DFT results

| compound | symmetry | case | theory | result |
|---|---|---|---|---|
| NbReS2Se2 | P-6m2 | +1% uniaxial strain along [1-100] | SCAN | N(E) within ~0.2 eV of E_F 0.655 states/eV per atom |
| SnCd2Se2Te | Immm | on the lattice of SnGe2Se2Te | PBEsol | N(E) within ~0.2 eV of E_F 0.208 states/eV per atom |
| Ga2S2Se | P-3m1, No. 164 | under 0.5 GPa | r²SCAN | N(E) within ~0.2 eV of E_F 0.325 states/eV per atom |
| Zr2FePd3 | R-3m, No. 166 | - | optB86b-vdW | N(E) within ~0.2 eV of E_F 1.135 states/eV per atom; spin polarisation in the vicinity of the Fermi level -36.20 %; maximum atom-resolved spin moment 2.465 Bohr magnetons |